{"formula": "LaScAu2Ga2", "sg": "#12", "xc": "hybrid DFT (HSE06)", "calculated band gap [eV]": 0.0}
{"formula": "Sb2S2Te", "sg": "#12", "xc": "rev-vdW-DF2", "remark": "doubtful", "hole mass (harmonic mean over directions) [m_e]": 0.675}
{"formula": "CuO", "sg": "#131", "xc": "DFT (r2SCAN)", "density of states within about 0.4 eV of the Fermi level [states/eV per atom]": 0.569}
{"formula": "W3TiC4", "sg": "#187", "xc": "DFT (PBEsol)", "energy of formation [eV/atom]": -0.2}
{"formula": "ordered W0.25Mo0.75Te2", "sg": "#44", "case": "under biaxial strain of +3% in the (010) plane, other dimensions fixed", "xc": "hybrid DFT (HSE06)", "calculated smallest direct gap [eV]": 1.077}
{"formula": "RuAl2", "sg": "#123", "xc": "DFT (r2SCAN)", "energy of formation [eV/atom]": -0.6}
{"formula": "Sc2TiB6", "sg": "#191", "xc": "rSCAN", "calculated band gap [eV]": 0.0}
{"formula": "MoGeAs", "sg": "#153", "xc": "BEEF-vdW", "energy of formation [eV/atom]": 0.1}
{"formula": "ordered AlP0.75As0.25", "sg": "#160", "xc": "GFN1-xTB (tight binding)", "shear modulus (Hill average) [GPa]": 35.52, "Young's modulus (Hill average) [GPa]": 90.95, "elastic constant C11 [GPa]": 124.5, "elastic constant C12 [GPa]": 45.53, "elastic constant C13 [GPa]": 37.10, "elastic constant C33 [GPa]": 132.6}
{"formula": "AlS", "sg": "#194", "xc": "r2SCAN+D3(BJ)", "calculated smallest direct gap [eV]": 2.726}
{"formula": "TiMo2Se6", "sg": "P3m1", "case": "-1% biaxial strain in the (0001) plane", "xc": "r2SCAN+D3(BJ)", "volume [Å³/atom]": 21}
{"formula": "LiZrIrSi", "sg": "#216", "xc": "WC", "hole mass (harmonic mean over directions) [m_e]": 0.666}